Simulation summary

[r²SCAN + SOC] BiFMgSr (P4/nmm), conduction electrons (remark: The undoped crystal's own electrons and holes change the coefficient by 10 μV/K or more up to 10¹⁸ per cm³ at 900 K, and the second set's often at heavier doping and lower temperature too. Those values hang on the gap, and on giving electrons and holes the same relaxation time. r2SCAN usually makes a gap too narrow. HSE06 gives these bands a gap of 0.78 eV): maximum PF/τ at room temperature = 7.1 ×10¹⁰ W/(m K² s), maximum PF/τ at 600 K = 22 ×10¹⁰ W/(m K² s), maximum PF/τ at 900 K = 42 ×10¹⁰ W/(m K² s)
[r2SCAN meta-GGA] BiO6RhSr3 (R-3c), 300 K: phonon frequency below which 50% of the heat is carried for a grain size of 100 nm = 65 cm-1, phonon frequency below which 90% of the heat is carried for a grain size of 100 nm = 220 cm-1
[r2SCAN meta-GGA] Cu2MgO4 (I4_1/a): average phonon frequency of the Cu atoms = 290 cm-1, average phonon frequency of the Mg atoms = 227 cm-1, average phonon frequency of the O atoms = 473 cm-1
[HSE06 + SOC] S4Sn3 (C2/m), conduction electrons: Seebeck coefficient at 600 K and a carrier concentration of 1e+18 cm⁻³ = -435 uV/K, Seebeck coefficient at 600 K and a carrier concentration of 1e+19 cm⁻³ = -243 uV/K, Seebeck coefficient at 600 K and a carrier concentration of 1e+20 cm⁻³ = -112 uV/K, Seebeck coefficient at 600 K and a carrier concentration of 1e+21 cm⁻³ = -90 uV/K
[r2SCAN meta-GGA] double perovskite barium indium tantalate: hole Fröhlich coupling constant = 4.1, Fröhlich α for electrons = 5.0
[r2SCAN meta-GGA] NdOCl (neodymium oxychloride) (P4/nmm): square root of the per-axis mean-square displacement (MSD) of Nd at 298 K = 0.072 Å, square root of the per-axis mean-square displacement (MSD) of O at 298 K = 0.080 Å, square root of the per-axis mean-square displacement (MSD) of Cl at 298 K = 0.107 Å
[r²SCAN+rVV10] ScI3 (R-3), at 300 K: median group velocity of heat-carrying phonons along the direction of highest thermal conductivity = 1.1 km/s, median τ of heat-carrying phonons along the κ_max direction = 11 ps
[r²SCAN+U] AlMoO3 (P2_1/m), 600 K: phonon frequency below which 50% of the heat is carried for a grain size of 100 nm = 115 cm-1, phonon frequency below which 90% of the heat is carried for a grain size of 100 nm = 371 cm-1